Calculated properties

compound, system, functional, remark, result
"amorphous mixed oxide of indium, gallium and zinc in the atomic proportions 2:1:1", "In atom (neighbours O at 2.01, 2.07, 2.12, 2.25 and 2.29 Å; nearest metal Zn at 3.10 Å; 1.98 Å from the defect) at an O vacancy (charge +1; the missing O was bonded to 3 In and 1 Ga; nearest metals In at 1.9 Å, In at 2.0 Å, Ga at 2.4 Å, In at 2.8 Å and Zn at 3.3 Å)", r2SCAN, a learned potential made the glass; it may ionize in a larger cell; this form is never the stable one in HSE06, s-projected atomic spin population (PAW sphere) 0.009 electrons; α minus β p-electron population in the atom's PAW sphere 0.012 electrons; d-projected spin population within the atomic PAW sphere 0.007 electrons
gaseous AsF5⁺, "doublet, in loosely held pieces, cation of: arsenic pentafluoride", ωB97X-D3(BJ), -, d_min(As–F) 1.633 Å